HSE06 run on Ge1 O4 Ra2 in #139, (001) surface, 13.3 Å thick finished: avg. NN distance rNN = 2.163 Å, distance between the top and bottom atomic planes of the slab = 10.58 Å, shortest nearest-neighbor distance = 1.829 Å
HSE06 run on I1 Mg1 Sb1 Se2 in #12, (100) surface, 6.6 Å thick finished: avg. NN distance rNN = 2.645 Å, distance between the top and bottom atomic planes of the slab = 4.853 Å, shortest nearest-neighbor distance = 2.492 Å
r2SCAN run on BaY3Ru in Pmma, (001) surface, 6.6 Å film finished: avg. NN distance rNN = 2.950 Å, distance between the top and bottom atomic planes of the slab = 5.306 Å, shortest nearest-neighbor distance = 2.651 Å
HSE06 run on Cl2 K1 Rb1 in #225, (110) surface, 10.8 Å thick finished: avg. NN distance rNN = 3.288 Å, distance between the top and bottom atomic planes of the slab = 8.383 Å, shortest nearest-neighbor distance = 3.217 Å
PBEsol run on Fe3 Pt1 in #139, (100) surface, 7.3 Å thick finished: avg. NN distance rNN = 2.502 Å, distance between the top and bottom atomic planes of the slab = 5.595 Å, shortest nearest-neighbor distance = 2.465 Å
PBEsol run on Ga1 Mg2 in #155, (10-10) surface, 4.6 Å thick finished: avg. NN distance rNN = 2.834 Å, distance between the top and bottom atomic planes of the slab = 3.643 Å, shortest nearest-neighbor distance = 2.759 Å
r2SCAN run on Au1 In1 Ni2 in #183, (10-10) surface, 10.2 Å thick finished: avg. NN distance rNN = 2.501 Å, distance between the top and bottom atomic planes of the slab = 8.687 Å, shortest nearest-neighbor distance = 2.396 Å
PBEsol run on As1 Hg1 P1 in #160, (11-20) surface, 20.3 Å thick finished: avg. NN distance rNN = 2.593 Å, distance between the top and bottom atomic planes of the slab = 19.30 Å, shortest nearest-neighbor distance = 2.264 Å
r2SCAN run on Ca2 Rh1 in #225, (111) surface, 3.9 Å thick finished: avg. NN distance rNN = 3.012 Å, distance between the top and bottom atomic planes of the slab = 2.180 Å, shortest nearest-neighbor distance = 3.012 Å
r2SCAN run on Ge2 Mn1 Sc2 in #127, (100) surface, 9.8 Å thick (remark: not the ground state) finished: avg. NN distance rNN = 2.648 Å, distance between the top and bottom atomic planes of the slab = 8.815 Å, shortest nearest-neighbor distance = 2.555 Å
HSE06 run on Al3 In1 Sb4 in #8, (010) surface, 6.6 Å thick finished: avg. NN distance rNN = 2.680 Å, distance between the top and bottom atomic planes of the slab = 5.114 Å, shortest nearest-neighbor distance = 2.644 Å
r2SCAN run on N1 Sc2 Sn1 in #194, (11-20) surface, 8.2 Å thick finished: avg. NN distance rNN = 2.349 Å, distance between the top and bottom atomic planes of the slab = 6.765 Å, shortest nearest-neighbor distance = 2.058 Å
r2SCAN+D3(BJ) run on Ga8 Se5 Te3 in #8, two-dimensional (2D) nanosheet, 1-layer finished: avg. NN distance rNN = 2.481 Å, distance between the outermost atomic planes = 4.950 Å, a = 3.888 Å, lattice constant b = 13.40 Å
r2SCAN run on AgCu in P21/m, (001) surface, 12.0 Å film finished: avg. NN distance rNN = 2.560 Å, distance between the top and bottom atomic planes of the slab = 10.69 Å, shortest nearest-neighbor distance = 2.455 Å
r2SCAN run on Au5 Cu1 in #38, (010) surface, 8.5 Å thick finished: avg. NN distance rNN = 2.657 Å, distance between the top and bottom atomic planes of the slab = 7.309 Å, shortest nearest-neighbor distance = 2.500 Å
PBEsol run on Co2 Se3, thin (0001)-oriented layer, around 10 Å in thickness (remark: doubtful: the cells may differ in a second way, such as a distortion that only some of them made, so their differences needn't come from the stated change) finished: avg. NN distance rNN = 2.260 Å, distance between the outermost atomic planes = 8.876 Å